DFT results

An O atom (bonded to 2 In and 1 Zn at 1.89 to 2.11 Å) in low-density amorphous InGaZnO4 (4.75 g/cm³) (sample 8, generated by quenching, no defect introduced) was studied in DFT-r2SCAN (remark: such values missed their lab check; a learned potential made the glass), where its ¹⁷O quadrupole coupling C_Q (eQV_zz/h) equals 4.43 MHz and its quadrupolar asymmetry parameter η_Q equals 0.04.